At the PBE+D3(BJ) level, monoclinic Bi2TeSe2 (C2/m) shows a mean interlayer d-spacing of 9.738 angstrom.